Calculated properties

Formula  Symmetry  Method  Result  measured
NiAs-type PbNi  -  r2SCAN  mass density 11.83 g/cc; E_compound − E_competing phases 72 meV/atom; cohesive energy of the solid 3.66 eV atom⁻¹; electronic DOS g(E_F) 0.52 per eV per atom  -
WAg₂O₄  Pmn2₁  r2SCAN  mass density 7.14 g/cc; cohesive energy of the solid 4.93 eV atom⁻¹  WAg2O4 (high-temperature, Pnn2): density = 7.88 g/cm³
PbSb2O6-type CaSb2O6  P-31m  r2SCAN  mass density 5.24 g/cc; E_compound − E_competing phases -78 meV/atom; cohesive energy of the solid 4.76 eV atom⁻¹  -
defect chalcopyrite Ga₂ZnSe₄  -  r2SCAN+rVV10  mass density 5.21 g/cc; E_compound − E_competing phases -28 meV/atom; cohesive energy of the solid 3.41 eV atom⁻¹  density = 5.21 g/cm³ (defect chalcopyrite, structure assignment uncertain)
SiBPF₁₀  Cm  r2SCAN+rVV10  mass density 2.25 g/cc; cohesive energy of the solid 4.80 eV atom⁻¹  -
GaFe₇N₈  F4̄3m  r2SCAN  mass density 5.36 g/cc; E_compound − E_competing phases 32 meV/atom; cohesive energy of the solid 4.79 eV atom⁻¹  -
Ti₂LuO₅Br  Cm  r2SCAN  mass density 5.85 g/cc; E_compound − E_competing phases 40 meV/atom  -
InYS₂  R3̄m  optB86b-vdW  mass density 4.41 g/cc; E_compound − E_competing phases 27 meV/atom  -